crystal  space group  system  method  remark  result
In2 Mn1 Ti6  P-62m  -  DFT (LDA)  -  D(E) averaged from about 0.4 eV below to about 0.4 eV above E<sub>F</sub> 1.222 states/eV per atom
ordered Si<sub>0.5</sub>Sn<sub>0.5</sub>(0 1 0) surface  Pnnm  12.7 Å film, hydrogen-capped  DFT-PBEsol  -  calculated energy gap 0.81 eV
Nb2 Sn3(0 0 1) surface  Cmce  10.6 Å film  DFT-PBEsol  -  specific surface energy 1.55 J/m^2
Co3 Mo1 Pt4 W1  Cm  -  DFT-r2SCAN  doubtful  heat of formation -0.16 eV per atom
Co1 Fe3 Mn1(1 1 0) surface  Imm2  4.0 Å film  DFT-HSE06  doubtful: it includes the strain energy of another functional's geometry  specific surface energy 1.67 J/m^2
La7 Rh3  P6<sub>3</sub>mc  barium incorporated on the lanthanum sublattice (BaLa) (site 2 of 3), 1 in 28  DFT-r2SCAN  -  calculated E<sub>gap</sub> (HOMO-LUMO) 0.000 eV
MgHg4Te5  Cm  -  DFT-r2SCAN  -  calculated E<sub>gap</sub> (HOMO-LUMO) 0.133 eV
As2 Sr3  P-3m1  -  WC  -  calculated lowest direct bandgap 0.778 eV
Fe2 Ni7(0001) surface  P-31m  6.0 Å film  DFT-r2SCAN  -  D(E) averaged from about 0.2 eV below to about 0.2 eV above E<sub>F</sub> 0.948 states/eV per atom; spin polarization P close to the Fermi level -70.88 %; highest spin magnetic moment among all atomic sites 3.040 Bohr magnetons
KLiPdCl6  P312  -  DFT-HSE06  -  calculated largest E<sub>g</sub> near the Fermi energy 2.866 eV; calculated E<sub>gap</sub> (HOMO-LUMO) 2.866 eV
Al4 Cu1 Pd1 Y2  Amm2  -  DFT-r2SCAN  -  D(E) averaged from about 0.2 eV below to about 0.2 eV above E<sub>F</sub> 0.269 states/eV per atom
Se1 Ti1  Pnma  -  r2SCAN+SOC  -  D(E) averaged from about 0.2 eV below to about 0.2 eV above E<sub>F</sub> 0.527 states/eV per atom
As1 Ba2 Bi1 Hg1  Cmc2<sub>1</sub>  -  mTASK  -  electron band mass 0.16 m_0
Au2 Cu1  I4/mmm  mercury incorporated on the gold sublattice (HgAu), 1 in 18  AM05  -  D(E) averaged from about 0.4 eV below to about 0.4 eV above E<sub>F</sub> 0.277 states/eV per atom
C1 Y2  -  slab model of the (10-11) surface, about 9 Å thick, with Sc for the outermost Y  DFT-PBEsol  -  mean nearest-neighbor separation 2.312 Å; separation of the outermost nuclei along the surface normal 6.966 Å; separation between a replacement atom and the closest atom in the rest of the thin film 2.188 Å
Ga1 In1 S1 Se1(1 0 0) surface  Pmn2<sub>1</sub>  9.7 Å film  DFT (LDA)  -  electron affinity χ 4.75 eV
Ge1 S1 Se7 Sn3  P3m1  bromine incorporated on the selenium sublattice (BrSe) (site 6 of 7), 1 in 21  PBEsol+D3(BJ)  doubtful: it includes the strain energy of another functional's geometry  substitutional energy -0.67 eV
Al2 Cu4 Ti1 Zn1  P4/mmm  neutral aluminum vacancy defect (VAl) (next to 8 Cu and 4 Ti), 32-atom cell, from the pure elements  DFT-HSE06  doubtful: it includes the strain energy of another functional's geometry  defect formation energy 2.74 eV
Al3 Ti2(1 0 0) surface  I4/mmm  7.0 Å film  PET-OMAD-S (machine-learned potential)  -  specific surface energy 1.70 J/m^2
Cr2 Fe1(0 1 0) surface  Fmmm  9.7 Å film  DFT-r2SCAN  doubtful: the cells may be in different spin or electronic states, so their differences needn't come from the stated change  net spin moment 0.22 μ_B/atom
C3 Mg2  C2/m  germanium incorporated on the carbon sublattice (GeC) (5-fold site), 1 in 24  DFT-r2SCAN  -  substitutional energy 2.49 eV
Ge1 Rh2  -  slab model of the (100) surface, about 11 Å thick, with Ir for the outermost Rh  WC  -  calculated energy gap 0.00 eV
Cd1 Mg1 Se3 Zn1  Cm  neutral selenium vacancy defect (VSe) (next to 1 Cd, 1 Mg and 2 Zn), 36-atom cell, from the pure elements  optB86b-vdW  doubtful: it includes the strain energy of another functional's geometry  defect formation energy 3.00 eV
Ir1 Mg1 Zn2(1 0 0) surface  I4/mmm  7.6 Å film  MACE-MPA-0 (machine-learned potential)  -  specific surface energy 1.26 J/m^2
Ga1 Ni1 Y1  Pnma  neutral gallium vacancy defect (VGa), 24-atom cell  DFT (LDA)  -  D(E) averaged from about 0.4 eV below to about 0.4 eV above E<sub>F</sub> 0.728 states/eV per atom
Co3 Ni3 Pt1  P6<sub>3</sub>/m  -  DFT-r2SCAN  -  a 6.704 Å; c 4.111 Å; volumetric mass density 11.37 g/cm³; mean nearest-neighbor separation 2.474 Å; shortest interatomic distance 2.455 Å
Ba3SrTa2O9  P-3m1  Cs substituting for Ba (12-fold site), 11.1% Cs  DFT-HSE06  -  net spin magnetization integrated over the cell 1 Bohr magnetons; highest spin magnetic moment among all atomic sites 0.141 Bohr magnetons
Ag1 Rb1 S3  -  slab model of the (001) surface, about 10 Å thick (on the ordered crystal's own axes), with Se for the outermost S  DFT-r2SCAN  -  electron affinity χ 3.19 eV
Al1 Mn1  Pm-3m  platinum incorporated on the aluminum sublattice (PtAl), 1 in 16  DFT-r2SCAN  -  a 3.040 Å; ⟨d⟩ from the doped site to its 8 NNs 2.699 Å; relative change in mean atomic volume 0.897 %
In2PSb  P3m1  S substituting for P, 1 in 9  DFT-PBEsol  -  substitutional energy -0.27 eV
Ge3 Sc5  P6<sub>3</sub>/mcm  antimony incorporated on the scandium sublattice (SbSc) (8-fold site), 1 in 20  DFT-r2SCAN  -  a 7.996 Å; c 5.849 Å; ⟨d⟩ from the doped site to its 8 NNs 2.957 Å; relative change in mean atomic volume 0.611 %
La3 Sn3 Y2  P6<sub>3</sub>/mcm  bismuth incorporated on the tin sublattice (BiSn), 1 in 12  vdW-DF2  doubtful: it includes the strain energy of another functional's geometry  substitutional energy -0.16 eV